Computed values

formula & system & theory & distance from the Co atom to its nearest neighbour, Se (charge 0) [Å] & displacement of the Co atom from the lattice site (charge 0) [Å] & distance from the Co atom to its nearest neighbour, Se (charge -1) [Å] & displacement of the Co atom from the lattice site (charge -1) [Å] & distance from the Co atom to its nearest neighbour, Se (charge -2) [Å] & displacement of the Co atom from the lattice site (charge -2) [Å] \\
\hline
2H-WSe$_2$ & tungsten-site cobalt & DD-RSH-CAM & 2.55 & 0.08 & 2.52 & 0.04 & 2.54 & 0.03 \\